With r2SCAN+DMFT at 600 K with J = 0.2 eV and a fixed double counting, paramagnetic, with an assumed rate for phonons, we obtain for Nb4Fe5Sb4 (P-43m) (j: 0.2, double counting: fixed, bands: r2scan, kelvin: 600) (remark: with mostly assumed scattering, and sensitive to the k-mesh) a DMFT resistivity in the paramagnetic state at 600 K of 1098 micro-ohm cm.

Calculations on KIr2O4 (P2_1/m) (double counting: fixed, bands: r2scan, kelvin: 600) with r2SCAN+DMFT at 600 K with a fixed double counting, paramagnetic, with an assumed rate for phonons (remark: with mostly assumed scattering) yield a DMFT resistivity in the paramagnetic state at 600 K of 250 micro-ohm cm and a Seebeck coefficient S of the paramagnetic phase at T = 600 K from DMFT of 24 uV/K.

With r2SCAN+DMFT at 600 K with U = 5.2 eV, J = 0.65 eV and a fixed double counting, paramagnetic, with an assumed rate for phonons, we obtain for LaCoGe (P-62m) (u: 5.2, j: 0.65, double counting: fixed, bands: r2scan, kelvin: 600) (remark: with mostly assumed scattering) a DMFT resistivity in the paramagnetic state at 600 K of 124 micro-ohm cm.

Calculations on Mg2MnAu3Sb3 (Imm2) (double counting: fixed, bands: r2scan, kelvin: 600) with r2SCAN+DMFT at 600 K with no U on the anions and a fixed double counting, paramagnetic, with an assumed rate for phonons yield a DMFT resistivity in the paramagnetic state at 600 K of 330 micro-ohm cm.

With r2SCAN+DMFT at 600 K with U = 9 eV and a fixed double counting, paramagnetic, with an assumed rate for phonons, we obtain for Fe4AsTe3 (P-43m) (u: 9.0, double counting: fixed, bands: r2scan, kelvin: 600) a DMFT resistivity in the paramagnetic state at 600 K of 286 micro-ohm cm and a Seebeck coefficient S of the paramagnetic phase at T = 600 K from DMFT of -3 uV/K.

Calculations on LiMn3Ge2Te6 (C2/m) (double counting: following, bands: r2scan, kelvin: 600) with r2SCAN+DMFT at 600 K, paramagnetic, with an assumed rate for phonons yield a DMFT resistivity in the paramagnetic state at 600 K of 237 micro-ohm cm and a Seebeck coefficient S of the paramagnetic phase at T = 600 K from DMFT of 24 uV/K.

Calculations on SrLaNi2O6 (Fm-3m) (double counting: following, bands: r2scan, kelvin: 600) with r2SCAN+DMFT at 600 K, paramagnetic, with an assumed rate for phonons (remark: with mostly assumed scattering) yield a DMFT resistivity in the paramagnetic state at 600 K of 71 micro-ohm cm.

Calculations on Ti2MnCo3Sb3 (Imm2) (j: 1.1, double counting: fixed, bands: r2scan, kelvin: 600) with r2SCAN+DMFT at 600 K with J = 1.1 eV and a fixed double counting, paramagnetic, with an assumed rate for phonons yield a DMFT resistivity in the paramagnetic state at 600 K of 558 micro-ohm cm and a Seebeck coefficient S of the paramagnetic phase at T = 600 K from DMFT of -43 uV/K.

Calculations on V7Fe17Ga8 (I4mm) (double counting: fixed, bands: pbesol, kelvin: 600) with PBEsol+DMFT at 600 K with a fixed double counting, paramagnetic, with an assumed rate for phonons yield a DMFT resistivity in the paramagnetic state at 600 K of 399 micro-ohm cm.

With r2SCAN+DMFT at 600 K with a fixed double counting, paramagnetic, with an assumed rate for phonons, we obtain for Ni11O12 (P-3m1) (double counting: fixed, bands: r2scan, kelvin: 600) a DMFT resistivity in the paramagnetic state at 600 K of 500 micro-ohm cm.

Calculations on FeCu (P4/mmm) (double counting: fixed, bands: r2scan, kelvin: 600) with r2SCAN+DMFT at 600 K with a fixed double counting, paramagnetic, with an assumed rate for phonons yield a DMFT resistivity in the paramagnetic state at 600 K of 101 micro-ohm cm and a Seebeck coefficient S of the paramagnetic phase at T = 600 K from DMFT of 0.0 uV/K.

Calculations on Mg2RuIrO6 (R3) (double counting: fixed, bands: r2scan, kelvin: 600) with r2SCAN+DMFT at 600 K with a fixed double counting, paramagnetic, with an assumed rate for phonons yield a DMFT resistivity in the paramagnetic state at 600 K of 230 micro-ohm cm and a Seebeck coefficient S of the paramagnetic phase at T = 600 K from DMFT of 17 uV/K.